formula & symmetry & theory & remark & magnetic moment [μB/atom] \\
\hline
Cr2Si9C9P4 & R3m & r2SCAN meta-GGA & - & 0.00 \\
Cs$_{2}$CaHgF$_{6}$ & No. 225 & r²SCAN+rVV10 & - & 0.00 \\
Cu$_{2}$HgSiTe$_{3}$S & No. 8 & r²SCAN+rVV10 & - & 0.00 \\
Y$_{3}$Ni & No. 63 & r2SCAN meta-GGA & - & 0.29 \\
K2SrTh4Mg6P6N4S & I4/mmm & r²SCAN+rVV10 & - & 0.00 \\
BeSe & P63mc & r²SCAN+rVV10 & - & 0.00 \\
Li2WO4 & R-3 & PBE0 & - & 0.00 \\
K$_{2}$PbHgS$_{4}$ & No. 121 & r²SCAN+rVV10 & - & 0.00 \\
Zr$_{7}$Ni$_{8}$Sn$_{4}$Sb$_{4}$ & No. 119 & r²SCAN+rVV10 & - & 0.00 \\
Nb$_{10}$S$_{16}$F$_{3}$ & No. 160 & r²SCAN+rVV10 & - & 0.00 \\
LaTmP$_{2}$S$_{2}$ & No. 62 & r²SCAN+rVV10 & 4f moments left out & 0.00 \\
Cs$_{2}$TiAs$_{2}$ & No. 72 & r²SCAN+rVV10 & - & 0.00 \\
Y$_{3}$Zr$_{2}$Pt$_{3}$ & No. 193 & r2SCAN meta-GGA & the magnetic order is undecided & 0.12 \\
Y$_{3}$Cu$_{6}$Sn$_{5}$ & No. 71 & r2SCAN meta-GGA & - & 0.00 \\
LiSi2N3 & Cc & r2SCAN meta-GGA & - & 0.00 \\
Sc$_{3}$SbS$_{6}$ & No. 12 & r²SCAN+rVV10 & - & 0.00 \\
Cr$_{7}$C$_{5}$ & No. 62 & DFT (PBEsol) & - & 0.00 \\
Ba$_{2}$SrO$_{3}$ & No. 62 & HSE06 hybrid DFT & - & 0.00 \\
V$_{2}$W$_{3}$Hg & No. 129 & r2SCAN meta-GGA & the magnetic order is undecided & 0.00 \\
ZrMoN & No. 129 & r²SCAN+rVV10 & - & 0.00 \\
HgZnSi$_{2}$As$_{4}$ & No. 121 & r²SCAN+rVV10 & - & 0.00 \\
Al$_{4}$Ge$_{3}$O$_{12}$ & No. 15 & r2SCAN meta-GGA & - & 0.00 \\
LiF & No. 62 & r2SCAN meta-GGA & - & 0.00 \\
KHf$_{4}$N$_{5}$ & No. 166 & r2SCAN meta-GGA & - & 0.00 \\